Computed values

Q: What does r²SCAN+rVV10 give for a C atom (in C4F4; bonded to 2 F and C, and to Al of the surface) of reacted hexafluorobutadiene (split into 2 × F (on Al) and C4F4 (on Al)) on clean Al(111) surface (surface concentration Γ = 0.91 nm⁻²) (remark: other products may be lower)?
A: The interatomic distance between bonded C and F atoms is 1.40 Å, the bond length d(C-C) is 1.48 Å, the d(C–Al_surf) is 2.08 Å and the height relative to the topmost heavy atom of the surface before adsorption is 2.3 Å.